DFT results

According to GFN1-xTB (tight binding), tetragonal CoNiSi4 in P4/mmm has a volume of 14.2 Å³/atom.
According to DFT (PBEsol), cubic MnPd2Cu in Fm-3m (remark: doubtful) has a mean Fermi velocity of 6.107 10⁵ m/s.
According to DFT-LDA, monoclinic NbPtSe2Te2 in P2/m (P = 1 GPa) has a density of states within about 0.2 eV of the Fermi level of 0.738 states/eV per atom.
At the DFT (PBE) level, orthorhombic In3PAs2 in Imm2 shows an energy relative to the C2 order with 50% unlike pairs of -0.042 meV/atom.
At the rSCAN level, hexagonal ordered W0.75Mo0.25Te2 in P-6m2 (remark: doubtful) shows a hole mass (harmonic mean over directions) of 0.514 m_e.
At the DFT (PBEsol) level, orthorhombic HfTiSiGe in Pmmm shows a volume of 16.3 Å³/atom.
According to MACE-MPA-0 (machine-learned potential), Zn3SSe2 in I-4m2 has an elastic constant C44 of 39.48 GPa, a Poisson's ratio (Hill average) of 0.300, a longitudinal speed of sound in a polycrystal of 4.549 km/s, a transverse speed of sound in a polycrystal of 2.430 km/s and an elastic Debye temperature of 286.1 K.
At the PET-MAD-S 1.6 (machine-learned potential) level, InB3As4 in P-43m shows a shear modulus (Hill average) of 65.33 GPa, a Young's modulus (Hill average) of 161.3 GPa, an elastic constant C11 of 168.5 GPa, an elastic constant C12 of 67.55 GPa, an elastic constant C44 of 77.62 GPa and a Poisson's ratio (Hill average) of 0.234.
According to Stillinger-Weber (force field), a 2D sheet of MoTe2 has a mean in-plane Young's modulus of the sheet of 80.38 N/m.
At the SCAN level, Cu2CoGa in Fm-3m shows a density of states within about 0.2 eV of the Fermi level of 0.954 states/eV per atom, a mean Fermi velocity of 2.763 10⁵ m/s, a spin polarisation near the Fermi level of -68.11 % and a largest spin moment on one atom of 1.518 μB.
At the PET-MAD-S 1.6+D3(BJ) (machine-learned potential) level, tetragonal In5GaP6 in P-4m2 shows a formation energy of -0.37 eV/atom.
At the PBE+D3(BJ) level, monoclinic Na2Au2PbGe in Cm (ε_biax = +1.5% in the (001) plane) shows a density of states within about 0.2 eV of the Fermi level of 0.279 states/eV per atom.